Computed values

Task: estimate the hybrid DFT (HSE06) result for CaYAg2Ge2 (space group P-3m1).
Answer: mean density of states in a window of roughly ±0.2 eV centred on E_F 0.396 states/eV per atom, Hill shear modulus 39.21 GPa, Young's modulus E in the Hill approximation 97.21 GPa, c11 147.2 GPa, c12 45.14 GPa and c13 35.49 GPa

Q: What does DFT (PBEsol) give for SrIrZnGa (space group R3m)?
A: The mean density of states in a window of roughly ±0.2 eV centred on E_F is 0.573 states/eV per atom, the mean carrier speed at the Fermi energy is 4.324 10⁵ m/s, the Hill shear modulus is 23.88 GPa, the Young's modulus E in the Hill approximation is 64.29 GPa, the c11 is 138.5 GPa and the c12 is 83.10 GPa.